Calculated properties

formula & symmetry & system & method & remark & ionization energy [eV] \\
\hline
orthorhombic LiB$_6$C & Amm2, orthorhombic & (010)-oriented surface, outermost layer Li, subsurface 2 B, from the bulk band edges & r2SCAN & - & 5.09 \\
TiV2O4 & Fd-3m & (100) surface, ending in half a plane of V2O4 over Ti, from the bulk band edges & r2SCAN+U & - & 4.56 \\
hexagonal perovskite Ba$_5$Nb$_4$O$_{15}$ & - & (01$\bar{1}$1)-oriented surface, outermost layer Ba, subsurface O, from the bulk band edges & r2SCAN & - & 4.89 \\
CoSb2O4 & P42/m & (100) surface, ending in SbO2 (out of Sb2O2) over Sb, O, O, 2 Co, O, O, Sb, SbO2, Sb2O2 and O, from the bulk band edges & r2SCAN+U & - & 6.49 \\
rhombohedral ZnAlPSe & R3m, rhombohedral & (11$\bar{2}$0)-oriented surface, outermost layer ZnAlPSe, subsurface ZnAlPSe, from the bulk band edges & HSE06 & - & 6.25 \\
Rb4Zr6CCl18 & C2/m & (001) surface, ending in Rb2Cl6 over 3 Zr, from the bulk band edges & HSE06 & - & 5.20 \\
orthorhombic-I ZrO$_2$ & - & (001)-oriented surface, outermost layer O, subsurface O and Zr, from the bulk band edges & r2SCAN & - & 8.10 \\
orthorhombic Dy$_3$InS$_6$ & Pnnm, orthorhombic & (010)-oriented surface, outermost layer Dy, subsurface S and S, from the bulk band edges & HSE06 & 4f levels left out & 5.41 \\
CoSeO4·5H2O(01-1) slab & P-1, no. 2 & terminated by H (out of OH3) over H (out of OH), O, a half layer of O, H, H, a half layer of O, O (out of OH), SeH, OH2 (out of OH3) and H, from the bulk band edges & HSE06 & - & 6.86 \\
α-MnMoO$_4$ & - & (001)-oriented surface, outermost layer O, subsurface Mo, from the bulk band edges & r2SCAN+U & - & 6.95 \\
Mg2Ta2O7 & P-1 & (100) surface, ending in Mg over O, from the bulk band edges & r2SCAN & - & 7.08 \\
orthorhombic ordered CaSe$_{0.8}$S$_{0.2}$ & Immm, orthorhombic & (001)-oriented surface, outermost layer half a layer of CaSe, subsurface CaS, from the bulk band edges & r2SCAN+rVV10 & - & 5.03 \\